DFT results

* CeCr(BO$_3$)$_2$ [R$\bar{3}$]: r2SCAN+U m*$_{DOS}$ (electrons) 4.9 m_0, CB effective density of states at 300 K 2.7e+20 cm⁻³, energy distance to the next-lowest conduction band with the same spin orientation 0.19 eV, energy of the opposite-spin conduction band minimum above the CBM 0.88 eV, m*$_{DOS}$,h 25 m_0, effective density of states for holes at T = 300 K 3.1e+21 cm⁻³
* C8H10K2O10 [P21/c]: r2SCAN+rVV10 m*$_{DOS}$ (electrons) 13 m_0, CB effective density of states at 300 K 1.2e+21 cm⁻³, energy separation between the two lowest conduction bands 0.00 eV, hole effective mass m$_p$* 17 m_0, m*$_{DOS}$,h 15 m_0, effective density of states for holes at T = 300 K 1.5e+21 cm⁻³